First-principles data

BaSrHfZrO6 (P4/nmm) | PBEsol | a: 5.861 angstrom | lattice constant c: 8.289 angstrom | mass density: 6.890 g/cm^3 | nearest-neighbor distance averaged over all atoms: 2.240 angstrom
ordered W0.5Mo0.5S3 (P4mm, tetragonal) | WC | ΔE_f: -0.13 eV/atom
calcium indium germanide (Ca2InGe) (Fmmm, orthorhombic), at the lattice parameters of Ca2CdGe | PBE | electronic density of states near the Fermi level (within about 0.4 eV): 0.459 states/eV per atom
OPb4Sb2 (I4/mmm, tetragonal) | SevenNet-l3i5 (machine-learned potential) | ΔE_f: -0.20 eV/atom
alpha-tin(II) sulfide | HSE06@PBE (remark: doubtful) | calculated min. direct gap: 1.515 eV [experimental value: smallest direct gap = 1.3 eV (orthorhombic, bulk)]
As2PbSi (R3m, rhombohedral) | PBEsol+D3 (remark: doubtful: it includes the strain energy of another functional's geometry) | ΔE_f: 0.15 eV/atom
AsIn3P2 (I-4m2, tetragonal) | GFN1-xTB (tight binding) | V/N: 27.0 Å3/atom
NbSTe (R3m, rhombohedral) | optB88-vdW | electronic density of states near the Fermi level (within about 0.2 eV): 1.151 states/eV per atom | Fermi velocity averaged over the Fermi surface: 1.727 10⁵ m/s
monoclinic BaBiO3 (C2/m), -2.4% biaxial strain in the (010) plane | MACE-MPA-0 (machine-learned potential) | E(ε) − E(0): 12.98 meV atom⁻¹ | avg. in-plane stress (+ = tension): -5.205 GPa
Janus SSeSn | PBEsol+D3(BJ) | calculated min. direct gap: 1.098 eV
CCr2O (R-3m, rhombohedral) | PET-OMat-S (machine-learned potential) (remark: not the ground state) | wavenumber of the lowest-lying optical phonon at the Brillouin zone centre (negative if imaginary): 202.3 1/cm
scandium aluminum arsenide (ScAlAs2) (R3m, rhombohedral) | rSCAN (remark: doubtful: it includes the strain energy of another functional's geometry) | ΔE_f: -0.81 eV/atom